{"formula": "UVC2", "sg": "Pnma", "case": "ε_[001] = +2.25%, uniaxial", "xc": "HISS", "computed band-gap energy [eV]": 0.0}
{"formula": "TiCo2NiSi5", "sg": "P3m1", "xc": "DFT-LDA", "remark": "doubtful: it includes the strain energy of another functional's geometry", "formation energy from the elements [eV per atom]": -0.6}
{"formula": "BeZn4Se5", "sg": "I-4", "case": "lattice parameters set to BeCd4Se5 values", "xc": "DFT (PBEsol)", "computed band-gap energy [eV]": 1.0}
{"formula": "C10H24Cu2N4O8", "sg": "P-1", "case": "pressurized to 0.5 GPa", "xc": "HISS", "remark": "not the ground state; doubtful", "harmonic mean of the directional hole effective masses [m_0]": 2.501}